DFT results

Crystal  Symmetry  System  Functional  Remark  Result
amorphous Ga-Zn oxide (Ga:Zn = 2:1)  -  O atom (bonded to 3 Ga at 1.87 to 1.91 Å), defect-free, quenched sample 6  LAK on r2SCAN geometries  such values missed their lab check; a learned potential made the glass  C_Q(¹⁷O) 4.66 MHz
4H-SiC  -  Cd-on-Si substitution (Cd_Si), 4H polytype, charge +1, spin 3/2, on the hexagonal site of Si, about C3v symmetry, nucleus: Si with 4 C at 1.86 to 1.88 Å, 1.86 Å from the atom with the most spin, mean of 3 alike, the lower in isotropic coupling's size of 2 such  r2SCAN on HSE06 geometries  -  local spin population from Voronoi analysis 0.004 electrons
molybdenite (MoS2)  P63/mmc, #194  Re-on-Mo substitution (Re_Mo), N↑ − N↓ equivalent to 0 μB at q = +1 and 1 μB at q = 0  DD-r2SCAN  probably too deep  donor level (+1/0) above E_v 0.97 eV; donor ionization energy (+1/0) 0.40 eV
first transition state in the aqueous cleavage of the Mo-N bond of MoO2(OH)-NHMoO2OH (a cluster model of the oxidised surface of a nitride of Mo) by HF2⁻  -  3 further explicit waters, etchant at 1 mol/L, a path on which the metal first binds the new group; at this point: Mo-F forms  B3LYP-D4/C-PCM  -  r(Mo–N_leaving) 2.090 Å; absolute value of the imaginary frequency 53 cm-1; forming Mo–F bond distance 2.978 Å; angle between the forming bond and the leaving-group bond 66 deg